Calculated properties

Formula	Space group	System	Functional	Density of states within about 0.4 eV of the Fermi level [states/eV per atom]
ScNb2B6	P-31m	neutral Sc vacancy, 54-atom cell	r2SCAN+SOC	0.185